According to SCAN, Cd1 Ga2 In2 Mg1 O8 in Pm (remark: doubtful: it includes the strain energy of another functional's geometry) has a mixing enthalpy with respect to R3m InGaMgO₄ and R3m InGaCdO₄ of 6.105 meV/atom.